Computed values

PBEsol gives Ba3As2Bi (P-62m) a formation enthalpy of -0.98 eV atom⁻¹. PBEsol predicts that Cu2ZnGeSeS3 (Cm) has a formation enthalpy of -0.45 eV atom⁻¹. SevenNet-l3i5 (machine-learned potential) predicts that CdBi4Sb4Se (R3m) has a formation enthalpy of -0.05 eV atom⁻¹. PBEsol gives ZrPt2Ag (P4/mmm) a formation enthalpy of -0.73 eV atom⁻¹. PET-OMat-S (machine-learned potential) gives GaAl2B2Sb5 (R3m) a formation enthalpy of 0.23 eV atom⁻¹. r2SCAN gives Pb3SnS3Se (R3m) a formation enthalpy of -0.61 eV atom⁻¹. PET-OMAD-S (machine-learned potential) gives Ga3BP3Sb (P3m1) a formation enthalpy of -0.03 eV atom⁻¹. GAM predicts that HfCoNiSi2 (I-4m2) has a formation enthalpy of -0.90 eV atom⁻¹. PBEsol gives LuCoH6 (R-3m) a formation enthalpy of -0.39 eV atom⁻¹. MS-PBEl gives ordered Hf1.5Zr0.5MoN3 (P-6m2) a formation enthalpy of -1.02 eV atom⁻¹. LDA predicts that FeAl (Cmcm) has a formation enthalpy of -0.20 eV atom⁻¹. In experiments on FeAl (B2, Pm-3m), the formation enthalpy is -50 kJ/mol. PET-OMAD-S (machine-learned potential) gives KNa2BN2 (I4/mmm) a formation enthalpy of -0.55 eV atom⁻¹. r2SCAN predicts that TiNbGe (Pmmn) has a formation enthalpy of -0.56 eV atom⁻¹. r2SCAN gives Ru3AgCu2 (P4/mmm) a formation enthalpy of 0.50 eV atom⁻¹. vdW-DF-cx gives W3SnS7Se (P3m1) a formation enthalpy of -0.73 eV atom⁻¹. HSE06 predicts that SnHf4O9 (C2) (remark: doubtful: it includes the strain energy of another functional's geometry) has a formation enthalpy of -3.07 eV atom⁻¹.